Calculations on a surface Si atom (bonded to 3 N, and to N of the adsorbate; 0.4 Å above the adsorbate-free surface's top heavy atom) beside intact adsorbed SiMe3(NMe2) on bare (10-10) face of beta-Si₃N₄ (at a coverage of 0.76/nm²) with r²SCAN on r²SCAN+rVV10 geometries (remark: a bond of the surface opens) yield a ground-state Bader charge of Si of 3.08 e and a Si Bader charge (core-hole state, incl. hole charge) of 3.04 e. Calculations on a Si atom (in Cl3Si; bonded to 3 Cl, and to C of the surface) of reacted SiCl4 (split into Cl3Si (on C and Si) and Cl (on Si)) on bare 4H-SiC(11-20) (coverage 0.93 per nm²) with r²SCAN on r²SCAN+rVV10 geometries (remark: other products may be lower) yield a ground-state Bader charge of Si of 2.81 e. Calculations on a Si atom (in C8H21N2Si; bonded to H and 2 N, and to Si of the surface) of reacted SiH2(NHtBu)2 (split into C8H21N2Si (on Si) and H (on Si)) on bare Si(100) slab with p(2×2) dimer buckling (at a coverage of 0.42/nm²) with r²SCAN on r²SCAN+rVV10 geometries (remark: other products may be lower) yield a ground-state Bader charge of Si of 1.96 e, a Si Bader charge (core-hole state, incl. hole charge) of 1.38 e and a Bader electron gain ΔN of the adsorbate in response to core ionization (overestimates the transferred charge) of 0.72.